- Ba2AgZn3Sb4 (C222), Sn substituting for Sb (site 1 of 3), 1 in 12: optB88-vdW (remark: doubtful: it includes the strain energy of another functional's geometry) energy of substitution 0.19 eV
- orthorhombic ZnSiN2 (Pna21), Sb substituting for N (site 2 of 2), 1 in 16: r2SCAN energy of substitution 7.20 eV
- Y2NiGe6 (No. 6), hafnium at the yttrium position (10-fold site), substitution level 1/8: r2SCAN energy of substitution 1.19 eV
- K2NiF4-type Ba2ZrO4, gold at the zirconium position, substitution level 1/5: r2SCAN (remark: doubtful) energy of substitution 11.55 eV